{"compound": "PdYb(100)", "space_group": "Pm-3m", "system": "terminated by half a layer of Pd, with Yb beneath", "method": "r2SCAN meta-GGA", "outward shift δz of outer Pd atoms with respect to mid-slab [Å]": -0.34}